Task: estimate the HSE06 result for interstitial O near the interface of SiO2 on 4H-SiC(1-100) (1.8 Å into the 4H-SiC from interface 2, bonded to 1 C + 1 Si at charge +2, bonded to 3 Si at charge -2) (remark: one site in one model; this method missed its lab check).
Answer: isotropic C1̄3 hyperfine parameter of the atom with the largest spin population, charge -1 139.2 MHz